Computed values

According to r2SCAN on r2SCAN+rVV10 geometries, an N atom (bonded to 2 H and C, and to Hf of the surface; donating an H bond to O) of intact adsorbed tBuNH2 on hydroxylated monoclinic HfO2(-111), with 2.3 terminal OH and 2.3 bridging OH per nm² (coverage 0.76 per nm²) has a Bader atomic charge q(N) in the electronic ground state of -1.26 e, a QTAIM charge of N in the presence of the core hole, including the hole's charge of -1.27 e and a ΔN$_{Bader}$ of the adsorbate (core-hole state minus ground state, overestimates charge transfer) of 0.17.

According to r2SCAN+rVV10, a freestanding (110)-oriented rutile TiO$_{2}$ (P42/mnm) film 6 cation layers thick (2×1 cell, bare, doped with 1 N for O and 1 F for O per 38 Å² cell, dopants in the outermost cation layer) (remark: not checked against measurements) has a N substitution energy, HF and NH$_{3}$ consumed and H$_{2}$O produced of 1.116 eV per N and a doping-induced change in the vacuum level difference (dopant-side surface minus opposite surface) of -0.30 eV.

According to DFT-r2SCAN, an O atom (bonded to 2 Ga and 1 Zn; 2.59 Å from the defect) at interstitial H (charge -1; as H on metal; nearest metals Ga at 1.6 Å, Zn at 2.1 Å, Ga at 2.3 Å, Ga at 2.9 Å and Ga at 3.1 Å) in amorphous Ga-Zn mixed oxide with a molar Ga-to-Zn ratio of 2:1 (remark: such values missed their lab check; a learned potential made the glass; usually not the lowest form at this charge; includes a lasting rearrangement of the glass) has a C_Q(¹⁷O) of 3.39 MHz and an electric field gradient asymmetry parameter of 0.85.

At the LAK on r2SCAN geometries level, an O atom (bonded to 1 In and 3 Zn; 2.74 Å from the defect) at two interstitial H from a split H2 (charge 0; as one H on metal and a hydroxyl; the metals nearest to either H are Zn at 1.7 Å, Zn at 1.8 Å, Zn at 2.2 Å, In at 2.6 Å and In at 2.8 Å) in non-crystalline In–Ga–Zn oxide with [In]:[Ga]:[Zn] = 2:1:3 (remark: such values missed their lab check; a learned potential made the glass) shows a C_Q(¹⁷O) of -2.00 MHz.

At the rev-vdW-DF2 level, the band of the torsion of OH bonded to Si (one mode per cell) at the reacting site after the step O-HfI3* + H → O-HfI2* + HI (earlier: HfI4 binds at O-H and loses I as HI) on alpha-cristobalite SiO$_{2}$ (101) surface carrying 4.9 × 10¹⁴ single silanols/cm² (cell covering 1.6 square nanometres) (remark: not checked against measurements; the product may have lower forms) shows an infrared intensity per cell for polarization perpendicular to the surface of 0.9 km/mol.

At the r2SCAN+rVV10 level, single Cl atom on free-standing h-BN (monolayer), four-atom vacancy of one N and its three neighbours, 6 rim–H terminations (transition-state structure for through-plane transport) shows a ΔE$_{def}$ of the membrane of 0.65 eV and a total m$_{spin}$ of 1 μ_B.

According to r2SCAN+rVV10//rev-vdW-DF2, (CH₃)₂NNH₂ on the methylcyclopentadienyl-modified Ru(0001) slab (initial MeCp surface density 1.9 per nm²) (slab cell with a surface area of 1.59 nm²) (remark: the same calculation in rev-vdW-DF2 missed its lab check on clean surfaces; the clean surface's cell may differ in width) has an adsorption energy difference from the bare surface (positive if weaker) of 0.57 eV.

At the r2SCAN with HSE06 band edges level, a substitutional vanadium impurity at the Nb site in ferroelectric LiNbO$_{3}$ (R3c) (Δμ$_{i}$ = 0 for all elements, relative to the elemental phases) (remark: not checked against measurements) shows a ΔH$_{f}$ (E$_{F}$ = E$_{VBM}$ + E$_{g}$/2) of 1.68 eV and an equilibrium charge state for a mid-gap Fermi level of 0.00 e.

According to rev-vdW-DF2, the reaction SiH2Cl2* → SiHCl2* + H* on Ni/Si-terminated NiSi(111) precovered with 2.6 PF3 per nm² (1.16 nm² cell) (remark: this method missed its lab check on clean surfaces' barriers; the barrier may be too high, as the path starts above the reactants' lowest state; the layer rearranges into a higher form than its reference, and a lower one may exist) has an activation energy from the adsorbed reactant of 0.67 eV, a reverse barrier referenced to the products adsorbed separately of 1.98 eV and a transition-state energy referenced to the vapor-phase reactant of 0.31 eV.

At the harmonic transition-state theory on r2SCAN+rVV10//rev-vdW-DF2 level, dissociation of adsorbed MoO into adsorbed Mo and O on Si-terminated Mo$_{3}$Si(110) precovered with 14.8 Si per nm² (1.35 nm² of surface per periodic cell) (remark: the same calculation in rev-vdW-DF2 missed its lab check on clean surfaces' barriers; the surface itself rearranges; an adsorbed state may be short-lived; the layer has a lower arrangement that the search missed; the barrier may be too high, as the path starts above the reactants' lowest state; the saddle has no imaginary mode on a rigid slab; a lower path, on which other bonds change too, may exist) shows a log₁₀ of the forward rate constant k$_{f}$ (s⁻¹) at 200 °C of 5.7, a log₁₀ of the forward rate constant k$_{f}$ (s⁻¹) at 300 °C of 6.9 and a log₁₀ of the forward rate constant k$_{f}$ (s⁻¹) at 400 °C of 7.8.

At the LAK on r2SCAN geometries level, S-doped AlP (F-43m, 6.25% of P sites substituted, 1.5×10²¹ cm⁻³) (periodic dopants in charge state q = 0, undoped lattice parameters from r2SCAN, w/o SOC) (remark: not checked against measurements) shows a doping-induced valence band edge shift (aligned at the host cores) of -0.112 eV, a Bloch character retained by the valence band edge of 95 %, a S contribution to the valence band maximum of 1.6 %, a shift of the conduction band minimum on doping, referenced to the host atomic cores of -0.062 eV, a retained spectral weight at the conduction band minimum (CBM) of 99 % and a sulfur character of the conduction band edge of 3.7 %.

According to optB88-vdW on rev-vdW-DF2 geometries, an ordered monolayer of the phosphonic acid C4H11O3P (R-PO(OH)2 → RPO3H* + ½ H2, R = butyl) on bare Cu(110) (remark: not checked against measurements; a thicker slab binds a little more weakly; a small difference, which magnifies errors) has an incremental reaction energy per added molecule (3.19 → 3.72 nm⁻², negative if exothermic) of -3.1 eV and an incremental reaction energy per added molecule (3.72 → 4.46 nm⁻², negative if exothermic) of -2.7 eV.